compound  case  functional  remark  energy relative to AbC AbA stacking [meV per unit cell]  interlayer spacing d (between the facing atomic planes) [Å]
parallel bilayer of H-WTe2 on ZrS2 in AbC CaC stacking  registry given bottom first, anions in caps, strained to a shared lattice constant a  rev-vdW-DF2  not checked against measurements; rough, as the gap is nearly or fully closed; sensitive to the choice of valence shells  91.28  3.738